IrCoLaGe2 (I-4m2) | r2SCAN-L | density of states within about 0.2 eV of the Fermi level 0.523 states/eV per atom
BaSrAg2Ga2 (P-3m1) | LDA | density of states within about 0.2 eV of the Fermi level 0.829 states/eV per atom
NbRh2Hg (I4/mmm), +2% biaxial strain in the (001) plane, other dimensions held | r2SCAN | density of states within about 0.2 eV of the Fermi level 0.424 states/eV per atom | mean Fermi velocity 5.426 10⁵ m/s | energy relative to the unstrained cell 16.91 meV/atom | mean in-plane stress, positive in tension 8.086 GPa
AuAgCu2 (P2/m), fixed Pd2AgAu cell | r2SCAN | density of states within about 0.2 eV of the Fermi level 0.311 states/eV per atom | mean Fermi velocity 10.97 10⁵ m/s
Ni2HfSi2 (I4/mmm), under 10 GPa pressure | LDA | density of states within about 0.2 eV of the Fermi level 0.506 states/eV per atom
AlAgZr (I4mm) | LDA | density of states within about 0.2 eV of the Fermi level 0.489 states/eV per atom | mean Fermi velocity 4.376 10⁵ m/s
Pd4Se (P-421c) | LDA | density of states within about 0.2 eV of the Fermi level 0.441 states/eV per atom
Ru3Ti2Ta (P4/mmm) | LDA | density of states within about 0.2 eV of the Fermi level 0.643 states/eV per atom
AlLu (Pm-3m), -1.6% [001] uniaxial strain | SCAN+rVV10 | density of states within about 0.2 eV of the Fermi level 0.354 states/eV per atom | mean Fermi velocity 6.736 10⁵ m/s | energy relative to the unstrained cell 1.181 meV/atom | uniaxial stress, positive in tension -0.663 GPa
WSn2 (I4/mcm) | HSEsol+SOC | density of states within about 0.2 eV of the Fermi level 0.273 states/eV per atom
WSi3C4 (Amm2) | HSE12s | density of states within about 0.2 eV of the Fermi level 0.143 states/eV per atom | shear modulus (Hill average) 133.7 GPa | Young's modulus (Hill average) 337.1 GPa | Poisson's ratio (Hill average) 0.260 | longitudinal speed of sound in a polycrystal 8.300 km/s | transverse speed of sound in a polycrystal 4.725 km/s
CuNiAgTa (I-4m2) | r2SCAN+rVV10 | density of states within about 0.2 eV of the Fermi level 0.926 states/eV per atom | mean Fermi velocity 2.033 10⁵ m/s
Al2Ti (Cmmm), biaxial ε∥ = -3%, (100) plane | r2SCAN+D3(BJ)-ATM | density of states within about 0.2 eV of the Fermi level 0.413 states/eV per atom | energy relative to the unstrained cell 23.35 meV/atom | mean in-plane stress, positive in tension -8.434 GPa
Ga2In2Sb3As (P3m1) | HSE03 | density of states within about 0.2 eV of the Fermi level 0.044 states/eV per atom
CoGe2 (I4/mcm) | LAK | density of states within about 0.2 eV of the Fermi level 0.374 states/eV per atom
Zr2NbC3 (I4/mmm) | r2SCAN | density of states within about 0.2 eV of the Fermi level 0.239 states/eV per atom | Drude plasma energy (mean over directions) 5.190 eV | Drude plasma energy (in the basal plane) 5.053 eV | Drude plasma energy (along c) 5.453 eV | resistivity times mean free path, ρλ (mean over directions) 13.58 10⁻¹⁶ Ω m² | resistivity times mean free path, ρλ (in the basal plane) 14.20 10⁻¹⁶ Ω m²
TiPdAu (I4mm) | WC | density of states within about 0.2 eV of the Fermi level 0.520 states/eV per atom | mean Fermi velocity 3.628 10⁵ m/s
distrontium cuprate (Immm), (001) biaxial strain, ε∥ = +2.4%, ε⊥ = 0 | PBEsol | density of states within about 0.2 eV of the Fermi level 0.116 states/eV per atom | energy relative to the unstrained cell 11.08 meV/atom | mean in-plane stress, positive in tension 4.887 GPa
Mg2Pd4YCa (P-6m2) | SCAN | density of states within about 0.2 eV of the Fermi level 0.386 states/eV per atom
AlRu2Si (Fm-3m), +0.5% [110] uniaxial strain | LDA | density of states within about 0.2 eV of the Fermi level 0.439 states/eV per atom | mean Fermi velocity 5.998 10⁵ m/s
TaGeSi (Fdd2), fixed MoGeSi cell | r2SCAN+rVV10 | density of states within about 0.2 eV of the Fermi level 0.310 states/eV per atom
MoTa3Si2C2 (P3m1), fixed Ta3MoGa2C2 cell | rev-vdW-DF2 | density of states within about 0.2 eV of the Fermi level 0.524 states/eV per atom
Ir3V (Pm-3m), fixed TiIr3 cell | r2SCAN+rVV10 | density of states within about 0.2 eV of the Fermi level 0.497 states/eV per atom | mean Fermi velocity 5.071 10⁵ m/s | Drude plasma energy (mean over directions) 5.456 eV | resistivity times mean free path, ρλ (mean over directions) 11.01 10⁻¹⁶ Ω m²
Sn2AgMgSr (I-4m2), +1.5% [001] uniaxial strain | HSE03 | density of states within about 0.2 eV of the Fermi level 0.206 states/eV per atom | energy relative to the unstrained cell 1.481 meV/atom | uniaxial stress, positive in tension 1.141 GPa